With r2SCAN+rVV10, we obtain for indium-site cadmium in Ag$_7$In (Fm$\bar{3}$m) (1 out of 4) (remark: doubtful: it includes the strain energy of another functional's geometry) a substitution energy of 0.04 eV.
Calculations on manganese-site titanium in Mn$_2$AlB$_2$ (P4/mbm) (1 out of 12) with r2SCAN meta-GGA (remark: doubtful: it includes the strain energy of another functional's geometry) yield a substitution energy of -0.49 eV.
Calculations on a Se(S) center in tetragonal InAgGeS4 (I-4, #82) (1 in 20) with HSE06 hybrid DFT yield a substitution energy of 0.10 eV.
Calculations on Se substituting for O (6-fold site) in Li7TaO6 (R3) (1 in 24) with SCAN+rVV10 (remark: doubtful: it includes the strain energy of another functional's geometry) yield a substitution energy of 4.65 eV.
With N12, we obtain for selenium-site iodine (site 1 of 6) in Cs$_2$ZnP$_2$Se$_6$ (P$\bar{1}$) (1 out of 24) (remark: doubtful: it includes the strain energy of another functional's geometry) a substitution energy of 0.47 eV.
With r2SCAN+rVV10, we obtain for germanium-site tin in GeS$_2$ (P4$_2$/nmc) (1 out of 8) a substitution energy of 0.00 eV.
With r2SCAN+SOC, we obtain for zinc-site mercury in Sr$_4$Zn$_2$AlSi$_5$ (P$\bar{6}$m2) (1 out of 6) (remark: doubtful: it includes the strain energy of another functional's geometry) a substitution energy of -0.04 eV.
Calculations on Ag substituting for Zn in Ni6Zn2C (Fm-3m) (1 in 8) with DFT-LDA (remark: doubtful: it includes the strain energy of another functional's geometry) yield a substitution energy of 1.61 eV.
With r2SCAN+D3(BJ), we obtain for Si substituting for As (site 3 of 3) in ScAs3S6 (P21/m) (1 in 12) a substitution energy of -0.20 eV.
With HSE06 hybrid DFT, we obtain for platinum-site ruthenium in Pt$_2$Al$_3$ (P$\bar{3}$m1) (1 out of 18) a substitution energy of 1.35 eV.
With PET-OMat-S (machine-learned potential), we obtain for arsenic-site silicon in CeNiAs (P$\bar{6}$m2) (1 out of 8) a substitution energy of 0.75 eV.
Calculations on tin-site aluminum (site 3 of 3) in TiSn$_3$S$_4$Se$_4$ (Pm) (1 out of 6) with DFT-LDA (remark: doubtful: it includes the strain energy of another functional's geometry) yield a substitution energy of -0.99 eV.